Computed values

A15 W3Si (Pm-3n) by HSE06 → density of electronic states g(E) within roughly 0.4 eV on either side of the Fermi level 0.363 states/eV per atom
Ti2TaMoGeSi (Pm), 2 + 2 superlattice by vdW-DF3-opt2 → density of electronic states g(E) within roughly 0.4 eV on either side of the Fermi level 0.708 states/eV per atom
WMoRuRh (P4mm), 3 + 3 superlattice by TM → density of electronic states g(E) within roughly 0.4 eV on either side of the Fermi level 0.794 states/eV per atom
Ba2MgCu3Sb2P2 (Pmm2), 1 + 1 superlattice by PBEsol → density of electronic states g(E) within roughly 0.4 eV on either side of the Fermi level 0.202 states/eV per atom